Task: estimate the PBEsol result for Na2BrI (P4/mmm).
Answer: bulk modulus 19 GPa

Q: What does mBEEF give for alpha-Sr2VO4 (+1.5% biaxial strain in the (001) plane)?
A: The density of states within about 0.2 eV of the Fermi level is 0.373 states/eV per atom, the spin polarisation near the Fermi level is 99.96 % and the largest spin moment on one atom is 1.056 μB.

Task: estimate the r²SCAN result for Pb3Ge2Sn (I-4m2).
Answer: density 7.215 g/cm³, mean distance to the nearest neighbour 2.767 Å, lattice constant a 4.525 Å and mean distance from the Pb site to its 4 nearest neighbours 2.893 Å

Q: What does r²SCAN give for KRuO3 (R-3) (+4.5% biaxial strain in the (0001) plane) (remark: doubtful: the average over energy may be far from the value at the Fermi level itself, and can even change the other way)?
A: The density of states within about 0.2 eV of the Fermi level is 0.541 states/eV per atom.

Q: What does rev-vdW-DF2 give for stibnite antimony trisulfide (-1.5% uniaxial strain along [001])?
A: The electron effective mass is 0.44 electron masses.

Task: estimate the PET-MAD-S 1.6 (machine-learned potential) result for InPbGaF6 (P312).
Answer: formation energy -2.51 eV per atom

Task: estimate the PBEsol result for SrCuO2 (Cmcm) (at 15 GPa).
Answer: volume 12.4 Å³ per atom

Task: estimate the LDA result for AgF2H (R-3m) (at 8 GPa).
Answer: volume 9.9 Å³ per atom

Q: What does MACE-MPA-0 (machine-learned potential) give for Ta2Co3Al (Cmmm)?
A: The volume is 13.5 Å³ per atom.

Task: estimate the OFR2 result for FePd8 (I4/mmm).
Answer: density of states within about 0.2 eV of the Fermi level 0.960 states/eV per atom, spin polarisation near the Fermi level -26.20 % and largest spin moment on one atom 3.368 μB

Q: What does LDA give for calcium hydride (Fm-3m) (+0.5% biaxial strain in the (001) plane)?
A: The energy relative to the unstrained cell is 0.136 meV/atom and the mean in-plane stress, positive in tension is 0.566 GPa.

Task: estimate the HISS result for Sr2Pd3AuBi4 (P-4m2).
Answer: density of states within about 0.2 eV of the Fermi level 0.372 states/eV per atom

Task: estimate the PET-MAD-S 1.6 (machine-learned potential) result for TiMoCN (R3m).
Answer: volume 10.0 Å³ per atom

Task: estimate the HSE06 result for indium phosphate (P6222).
Answer: formation energy -2.09 eV per atom

Q: What does CHGNet 0.3.0 (machine-learned potential) give for FeGaO4 (I41md)?
A: The bulk modulus is 109 GPa.

Task: estimate the EAM (force field) result for Ti2Ag5 (R-3m).
Answer: volume 17.4 Å³ per atom

Task: estimate the rMS-RPBEl result for GeOTe (P21/m) (remark: doubtful: it includes the strain energy of another functional's geometry).
Answer: formation energy -0.49 eV per atom

Task: estimate the HSE06 result for NbGeO4 (Cmmm) (+2% biaxial strain in the (001) plane, other dimensions held).
Answer: density of states within about 0.2 eV of the Fermi level 0.085 states/eV per atom

Q: What does N12 give for BeCu3S4 (P-43m)?
A: The Poisson's ratio (Hill average) is 0.343, the longitudinal speed of sound in a polycrystal is 5.769 km/s, the transverse speed of sound in a polycrystal is 2.819 km/s and the elastic Debye temperature is 373.1 K.

Task: estimate the r²SCAN result for Pd6Si (P4/mmm) (on the lattice of Au6Si).
Answer: density of states within about 0.2 eV of the Fermi level 0.593 states/eV per atom, shear modulus (Hill average) 24.29 GPa, Young's modulus (Hill average) 64.86 GPa, elastic constant C11 96.31 GPa, elastic constant C12 49.19 GPa and elastic constant C13 48.66 GPa

Q: What does PBEsol give for Ir4CuAl3 (Pmmm) (at 1.5 GPa)?
A: The calculated band gap is 0.00 eV.

Task: estimate the HSE06 result for Cu3Ta13 (Amm2).
Answer: density of states within about 0.4 eV of the Fermi level 0.705 states/eV per atom

Task: estimate the PET-OMat-S (machine-learned potential) result for Rh7Tl (Fm-3m).
Answer: longitudinal speed of sound in a polycrystal 5.255 km/s, transverse speed of sound in a polycrystal 2.836 km/s and elastic Debye temperature 382.4 K

Task: estimate the PBEsol result for Hf2CAs (P63/mmc) (+2% biaxial strain in the (0001) plane).
Answer: volume 15.8 Å³ per atom